The reaction Cu* + HCl(g) + 2 PMe3(g) → CuCl(PMe3)2(g) + 0.5 H2(g) at the added Cu atom (originally bonded to 3 Cu) on Cu(111) with an adatom (1.37 nm² cell) was studied in RPBE//r2SCAN+rVV10 (remark: not checked against measurements), where its overall reaction energy per removed atom equals -1.65 eV.